First-principles data

crystal, symmetry, functional, remark, ΔH_mix relative to Cs2Ag2TiTe4 (P42/mcm) and K2Ag2TiTe4 (P42/mcm) [meV per atom]
CsKAg2TiTe4, Pma2, LDA, doubtful: it includes the strain energy of another functional's geometry, 5.537